Task: estimate the HSE06 result for LiMn11Ge11O33(CO3) (P1).
Answer: formation energy -1.80 eV/atom

Q: What does r²SCAN+rVV10 give for Ti$_{2}$Pt$_{2}$PbSn (P$\bar{4}$m2)?
A: The formation energy is -0.77 eV/atom.

Q: What does the study of a defect (r²SCAN, against HSE06's band edges, with one trapped carrier's self-interaction removed) give for Zn at the In position in ordered In$_{1.5}$Al$_{0.5}$Se$_{0.5}$S$_{2.5}$ (P3$_{1}$)?
A: The defect's formation energy in mid-gap, under the growth that favours it is 0.88 eV.

Q: What does r²SCAN give for ZnS (R3m)?
A: The bulk modulus is 78 GPa.
Measurements on ZnS (sphalerite, F-43m) find a bulk modulus of 77.1 GPa (298 K, adiabatic).

Task: estimate the r²SCAN result for the (11-20) surface of TlLa15O24 (R-3).
Answer: surface energy 0.82 J/m2

Task: estimate the r²SCAN result for spinel CdAl$_{2}$O$_{4}$ (Fd$\bar{3}$m).
Answer: volume 10.5 Å³/atom

Q: What does r²SCAN give for AgB$_{3}$O$_{5}$ (Pna2$_{1}$)?
A: The shear modulus is 40 GPa and the Young's modulus is 106 GPa.

Task: estimate the r²SCAN result for CuGa$_{3}$As$_{2}$Se$_{2}$ (P$\bar{4}$m2).
Answer: density 5.40 g/cm³, energy above competing phases 9 meV/atom and cohesive energy 3.41 eV/atom

Task: estimate the the study of a defect (r²SCAN, against HSE06's band edges, with one trapped carrier's self-interaction removed) result for N at the O position in CaSO$_{3}$ (P6$_{3}$).
Answer: defect's formation energy in mid-gap, under the growth that favours it 0.52 eV

Q: What does r²SCAN give for RaZrO$_{3}$ (Pm$\bar{3}$m)?
A: The volume is 15.3 Å³/atom.

Task: estimate the r²SCAN+U result for Ba2Fe2O5 (P21).
Answer: calculated least direct gap 2.37 eV

Q: What does BEEF-vdW, on RPBE's structures give for the (100) surface of LuScCu4 (F-43m)?
A: The adsorption energy of C by BEEF-vdW is 1.92 eV.

Q: What does r²SCAN give for the Cs$_{3}$W$_{2}$Si$_{2}$N$_{8}$(101) surface (P$\bar{4}$m2)?
A: The surface energy is 0.85 J/m2.

Task: estimate the r²SCAN result for the (100) surface of Ni8H7 (Fm-3m) (remark: on the Ni4H3 side of (100), with the saddle 0.38 eV below the gas).
Answer: barrier to splitting gaseous H2 in r2SCAN 0 eV

Task: estimate the r²SCAN result for Ta4NbRe5 (I4/mmm).
Answer: shear modulus 156 GPa and Young's modulus 398 GPa

Task: estimate the r²SCAN result for Ti$_{2}$(CN$_{2}$)N$_{2}$ (Immm).
Answer: magnetic moment 0.00 μB/atom

Task: estimate the r²SCAN result for WTcCo$_{2}$B$_{2}$ (Pmc2$_{1}$).
Answer: shear modulus 185 GPa and Young's modulus 471 GPa

Task: estimate the PET-MAD corrected by r²SCAN, by classical dynamics result for alpha-Ag$_{3}$VO$_{4}$.
Answer: activation energy of Ag's diffusion in the perfect crystal, in dynamics under a potential corrected by DFT 1.05 eV

Task: estimate the r²SCAN result for the (001) surface of CeIr3B (Cm).
Answer: adsorption energy of whole N2 in r2SCAN -0.75 eV

Task: estimate the r²SCAN result for V2O5 (P4/nmm).
Answer: bulk modulus 54 GPa
Measurements on V2O5 (Pmmn) find a bulk modulus of 50 GPa.

Task: estimate the r²SCAN result for the ScTiO$_{3}$(012) surface (Pnma).
Answer: work function 3.19 eV

Task: estimate the r²SCAN result for KCa$_{2}$Ta$_{3}$O$_{10}$ (P$\bar{1}$).
Answer: calculated band gap 3.29 eV

Q: What does r²SCAN give for KCu$_{3}$Se$_{2}$ (P$\bar{3}$m1)?
A: The volume is 25.4 Å³/atom.

Task: estimate the the study of doping limits (r²SCAN+rVV10, against HSE06's band edges) result for HfWSe$_{4}$Cl$_{2}$ (C2).
Answer: n-type doping limit below the conduction-band bottom 0.49 eV

Task: estimate the r²SCAN result for the (311) surface of ZrVCu4 (F-43m).
Answer: surface energy 1.91 J/m2

Q: What does r²SCAN+rVV10 give for Ac4AsP3 (Pm-3m)?
A: The volume is 31.6 Å³/atom.

Q: What does r²SCAN give for the Ca$_{7}$In$_{2}$O$_{10}$(120) surface (P$\bar{1}$)?
A: The surface energy is 0.80 J/m2.

Task: estimate the r²SCAN result for Ta2O5 (P2/m).
Answer: calculated band gap 2.78 eV
Experimentally, Ta2O5 (phase not stated) has a band gap of 4.0 eV (approximate).

Task: estimate the r²SCAN+rVV10 result for the Li$_{2}$Ca$_{6}$Mg$_{3}$ZrS$_{12}$(20$\bar{5}$) surface (C2).
Answer: surface energy 0.70 J/m2

Task: estimate the r²SCAN+rVV10 result for Cs2Sc18S21 (P-62m).
Answer: formation energy -2.12 eV/atom

Task: estimate the r²SCAN+rVV10 result for Zn$_{2}$SiO$_{4}$ (I$\bar{4}$2d).
Answer: bulk modulus 151 GPa

Task: estimate the r²SCAN with independent particles and HSE06's gap, where absorption reaches 1 per μm result for Ruddlesden-Popper Sr$_{2}$TiO$_{4}$ (I4/mmm) (gap: HSE06, wavelength: 589, thickness: 500) (remark: by direct transitions alone, 0.32 eV above the indirect gap).
Answer: photon energy at which absorption reaches 1 per μm 3.84 eV